DFT results

Compound  Case  Functional  Remark  log10 of the rate of passage through the TS in s⁻¹ per free site from the gas-phase reactant at 1 Torr and 250 °C  log10 of the rate of passage through the TS in s⁻¹ per free site from the gas-phase reactant at 1 Torr and 600 °C
α-cristobalite SiO₂(101) at a single-silanol coverage of 4.9 groups/nm²  etch step (*O)3Si(CH3) + OH(g) → (*O)3Si(CH2•) + H2O(g) (OH• taking H), 1.63 nm² surface cell  transition-state theory on RPBE//r²SCAN+rVV10  r2SCAN+rVV10 missed its lab check on barriers; a barrierless path may exist; semilocal DFT tends to lower or remove radicals' barriers  5.0  4.0